DFT results

crystal & space group & system & method & remark & electronic density of states near the Fermi level (within about 0.4 eV) [states/eV per atom] \\
\hline
Rh2CoIr3HfAs4 & Pm & - & r2SCAN meta-GGA & - & 0.524 \\
Pd2SrAs2 & I4/mmm & neutral V(Pd) defect, 25-atom cell & DFT (PBEsol) & - & 0.470 \\
SrCuSb & P63/mmc & - & DFT (PBEsol) & doubtful & 0.138 \\
GaAlSb2 & Cm & - & rev-vdW-DF2 & doubtful: the cells may differ in a second way, such as a distortion that only some of them made, so their differences needn't come from the stated change & 0.382 \\